{"formula": "(101) surface of α-cristobalite SiO2 with 4.9 Q³ silanols/nm²", "case": "band of the Ga-O stretch of O bonded to Ga and Hf (mixed with the bend of OH bonded to Hf; the lower in wavenumber of 2 such; 2 modes per cell) at the reacting site after the step Hf-O-H* + GaMe3 → Hf-O-GaMe2* + CH4 (earlier: HfCl4 binds at O-H and loses Cl as HCl, then H2O replaces the grafted group's Cl with OH, releasing HCl (three times)), cell area 1.6 nm²", "xc": "DFT-PBEsol", "remark": "such values missed their lab check in r2SCAN+rVV10; the product may have lower forms; less sure, as it couples to atoms that were held", "intensity-weighted mean harmonic frequency [1/cm]": 502}